## monoclinic cobalt niobium sulfide (CoNbS2) (P21/c)
DFT-r2SCAN results
calculated band gap Eg: 0.0 eV

## monoclinic strontium titanium ruthenium oxide (SrTiRuO6) (P2)
DFT-HSE06 results
calculated band gap Eg: 0.4 eV

## orthorhombic KSr4(BO3)3 (Ama2)
DFT-HSE06 results
calculated band gap Eg: 6.0 eV
lab value: optical gap = 3.91 eV (powder, 298 K, diffuse reflectance)

## NiIr2 (Immm)
DFT-r2SCAN results
calculated band gap Eg: 0.0 eV